First-principles data

r2SCAN+rVV10 run on clean Cu(111) surface, F atom (bonded to 3 Cu of the surface; one of 2 alike) of reacted F2 (split into 2 × F (on Cu)), θ = 1.14 nm⁻² (remark: other products may be lower) finished: shortest F(adsorbate)–Cu(surface) bond length = 2.00 angstrom, d_max(F–Cu) to the surface = 2.16 angstrom, height h above the top non-H atom of the adsorbate-free slab = 1.4 angstrom